tetragonal C3Si in P-4m2, tetragonal, biaxially strained by +1% in the (001) plane / GFN1-xTB (tight binding) / energy relative to the unstrained structure: 2.705 meV atom⁻¹ / mean in-plane normal stress in the tension-positive convention: 5.195 GPa